silver iron oxide [C2/c, No. 15], (001) facet, 9.9 Å slab
functional: DFT-PBEsol
density of states within about 0.2 eV of the Fermi energy: 0.387 states/eV per atom
spin polarization around the Fermi energy: -73.29 %
largest local spin magnetic moment μ_spin: 2.449 μ_B

ScMoB₂ [Amm2, No. 38], (010) facet, 8.1 Å slab
functional: DFT-PBEsol
density of states within about 0.2 eV of the Fermi energy: 0.667 states/eV per atom

Pd₅Cu₂Sb [I4/mmm, No. 139]
functional: DFT-r2SCAN
density of states within about 0.2 eV of the Fermi energy: 0.413 states/eV per atom

Hf₃Pd₂NiGaAl₂, (010) slab, ~12 Å slab cut parallel to {10-10} of the hexagonal parent structure, with Pt occupying the outermost Pd sites
functional: DFT-r2SCAN
density of states within about 0.2 eV of the Fermi energy: 0.500 states/eV per atom

LaPtGeSi [P2₁/m, No. 11], (110) facet, 9.0 Å slab
functional: DFT-r2SCAN
density of states within about 0.2 eV of the Fermi energy: 0.497 states/eV per atom

Mg₂YAs₂ [P3̄m1, No. 164], (0001) facet, 13.7 Å slab
functional: BEEF-vdW
density of states within about 0.2 eV of the Fermi energy: 0.482 states/eV per atom

Ti₃Ru₃Ni₂Al₂ [Amm2, No. 38], (010) facet, 8.3 Å slab
functional: DFT-HSE06
density of states within about 0.2 eV of the Fermi energy: 0.478 states/eV per atom

TiAgIn [P63/mmc]
functional: DFT-r2SCAN
density of states within about 0.2 eV of the Fermi energy: 0.900 states/eV per atom

TiVAs [P4/nmm, No. 129], (101) facet, 9.5 Å slab
functional: DFT-HSE06
density of states within about 0.2 eV of the Fermi energy: 0.499 states/eV per atom

Ti₆In₂N [Fm3̄m, No. 225], (111) facet, 9.5 Å slab
functional: DFT-HSE06
density of states within about 0.2 eV of the Fermi energy: 0.613 states/eV per atom

L12 MnPd₃
functional: DFT-r2SCAN
density of states within about 0.2 eV of the Fermi energy: 0.785 states/eV per atom
spin polarization around the Fermi energy: -28.45 %
largest local spin magnetic moment μ_spin: 4.119 μ_B
measured: MnPd3 (long-period Cu3Au-type superlattice, I4/mmm): ordered moment = 4.1 μB (powder, for Mn, neutron diffraction)

Pd2AuZn, (110) film, about 9 Å thick
functional: vdW-DF3-opt2
density of states within about 0.2 eV of the Fermi energy: 0.257 states/eV per atom